crystal, space group, functional, bulk modulus K [GPa]
Ga7N3Sb4, "R3, #146", PET-OMAD-S (machine-learned potential), 83